Computed values

Compound	Space group	Case	Functional	Remark	c-axis effective activation energy for diffusion mediated by Ti interstitials at 300 °C, E_f + Em [eV]
Al2Ti	Cmmm	0.2 at.% excess Al, with the a axis shorter than b	PBEsol + dilute-defect thermodynamics	the same calculation in r2SCAN missed its lab check on diffusion in compounds; a lower path may exist; may not be converged with the cell's size	6.26